Computed values

When a Ta$_{9}$Ir$_{8}$AuGa$_{2}$Ge$_{7}$(301) slab in Imm2 is calculated with DFT-r2SCAN (remark: may be polar), the surface energy is 2.18 J/m².

When a Nd$_{2}$BiO$_{2}$(01$\bar{1}$2) slab in P$\bar{3}$m1 is calculated with r2SCAN+rVV10, the surface energy is 1.02 J/m².

We ran r2SCAN+rVV10 on an InSb$_{3}$O$_{6}$(22$\bar{1}$) slab in C2 (remark: may be polar) and found that its surface energy is 0.80 J/m².

We ran r2SCAN+rVV10 on a Sn$_{2}$Ge$_{2}$SeS$_{3}$(001) slab in Pm and found that its surface energy is 0.26 J/m².

When a BePt$_{4}$S$_{5}$(132) slab in P4$_{2}$/m is calculated with DFT-r2SCAN (remark: may be polar), the surface energy is 0.99 J/m².

We ran DFT-r2SCAN on a MnFe$_{2}$CoAl$_{4}$(104) slab in P4/mmm and found that its surface energy is 1.73 J/m².

When a Nb$_{4}$SiSb$_{2}$(110) slab in I4/mcm is calculated with DFT-r2SCAN, the surface energy is 1.05 J/m².

We ran DFT-r2SCAN on a NaPd$_{3}$Tl$_{4}$Pb(0001) slab in P6/mmm and found that its surface energy is 0.25 J/m².

We ran DFT-r2SCAN on a Li$_{3}$NiIr$_{5}$Zn(40$\bar{1}$) slab in Cm (ISPIN = 1) and found that its surface energy is 1.94 J/m².

When a G-phase MnAl$_{12}$(110) slab is calculated with DFT-r2SCAN, the surface energy is 1.28 J/m².

We ran DFT-r2SCAN on a MoReSi$_{2}$(111) slab in P2$_{1}$ and found that its surface energy is 2.43 J/m².

We ran DFT-PBEsol on a Cu$_{3}$Sn$_{2}$Si$_{3}$P$_{6}$(211) slab in I$\bar{4}$3m (remark: may be polar) and found that its surface energy is 0.98 J/m².